Compound & Space group & Case & Functional & Mean electron effective mass [m_e] \\
\hline
w-BN & P63mc & +0.75% biaxial strain in the (0001) plane & PBE & 0.42 \\
Na$_{2}$O$_{2}$Pt & Immm & +2.4% equibiaxial strain in (001) & TPSS & 0.92 \\
AgCd2CCl & Imma & Ima2 order & PBE+D3(BJ) & 0.24 \\
C$_{2}$SiTi & R3m & +2% equibiaxial strain in (0001) & r2SCAN & 0.71 \\
C$_{2}$Cs$_{2}$Pt & P$\bar{3}$m1 & uniaxial strain ε = +4.5% along [0001] & PBEsol & 0.42 \\
Mg$_{2}$S$_{4}$SeZn$_{3}$ & R3m & uniaxial strain ε = +4.5% along [11$\bar{2}$0] & PBE & 0.18 \\
GaBNAs & P-6m2 & - & r2SCAN+D3(BJ) & 0.20 \\
HfO$_{6}$Sr$_{2}$Ti & Amm2 & uniaxial strain ε = +1.2% along [100] & r2SCAN & 1.83 \\